Formula, System, Functional, Remark, "Impurity segregation energy at its preferred segregation site, relative to its preferred site in bulk molybdenum (negative if bound) [eV]"
Zn at the Σ5 (001) twist grain boundary in bcc Mo, 1.01 solute atoms per nm², RPBE, the same calculation in r2SCAN missed its lab check, -0.45